With GGA-PBEsol, we obtain for ZnHg3S3Te [R3m] a volume of 25.8 Å³/atom. Calculations on SbGa2B2P5 [R3m] (at 1.5 GPa) with r2SCAN+D4+SOC yield a volume of 17.5 Å³/atom. With r2SCAN meta-GGA, we obtain for Sr4SbTe2Cl [I4/mmm] ((100) biaxial strain, ε = +2.4%) a volume of 37.9 Å³/atom. With DFT-LDA, we obtain for ZnSc3O [Pm-3m] a near-Fermi-level density of states (DOS, window half-width ≈ 0.2 eV) of 0.399 states/eV per atom. With GGA-PBEsol, we obtain for In3P2As [P-3m1] (ε_[0001] = +1%, uniaxial) a near-Fermi-level density of states (DOS, window half-width ≈ 0.2 eV) of 0.474 states/eV per atom, a direction-averaged ωp of 6.202 eV, an intraband plasma energy for polarisation parallel to the basal plane of 6.231 eV, an ωp ∥ c of 6.143 eV, a (ρλ)_avg over directions of 10.87 10⁻¹⁶ Ω m² and a bulk resistivity × MFP, basal plane of 10.95 10⁻¹⁶ Ω m². With r2SCAN+rVV10, we obtain for ZnNiPtZr [Imm2] a volume of 15.2 Å³/atom. Calculations on BaPd2As2 [P4/mmm] with GGA-PBEsol yield a volume of 21.2 Å³/atom. Calculations on AlNbTi2C2 [P63mc] with PET-OMat-S (machine-learned potential) yield a formation energy per atom of -0.74 eV atom⁻¹. Calculations on ZnCdS2 [P3m1] (+2% biaxial strain in (0001), no Poisson relaxation) with GGA-PBEsol yield an E(ε) − E(0) of 6.867 meV/atom and a half-trace of the in-plane stress tensor (compression negative) of 2.715 GPa. With GGA-PBEsol, we obtain for CaO2 [Immm] ((100) biaxial strain, ε = -0.75%) (remark: without LO-TO splitting) a maximum zone-center phonon frequency (no LO-TO splitting) of 906 1/cm. With HSE03, we obtain for Sc4PSe3 [Pm-3m] ((111) biaxial strain, ε = +1%) a lowest ω_opt(Γ) (< 0 if imaginary) of 78.46 1/cm. Calculations on B7P2As3Sb2 [R3m] with HSE06 hybrid DFT yield a formation energy per atom of 0.00 eV atom⁻¹. Calculations on IrRhZnAl [F-43m] (-2.4% biaxial strain in the (110) plane) with DFT-LDA yield a near-Fermi-level density of states (DOS, window half-width ≈ 0.2 eV) of 0.237 states/eV per atom, an avg. Fermi velocity vF of 9.387 10⁵ m/s, an E(ε) − E(0) of 23.78 meV/atom and a half-trace of the in-plane stress tensor (compression negative) of -12.68 GPa. Calculations on Al2WO6 [P-31m] (-2.4% biaxial strain in the (0001) plane) with DD-r2SCANH yield a calculated bandgap energy of 4.73 eV. Calculations on PtSnSe4 [Imma] with PET-OMAD-S (machine-learned potential) yield a Hill shear modulus of 22.25 GPa, a modulus of elasticity (Hill average) of 55.10 GPa, a Poisson's ratio (Voigt–Reuss–Hill average) of 0.238, a speed of sound (longitudinal, polycrystalline) of 3.033 km s⁻¹, a shear sound speed (polycrystalline) of 1.778 km s⁻¹ and a θD from the mean sound velocity of 201.3 K. Calculations on GaTiSi [Cmcm] ((001) biaxial strain, ε = +2.4%) with r2SCAN meta-GGA yield a lowest ω_opt(Γ) (< 0 if imaginary) of 100.5 1/cm.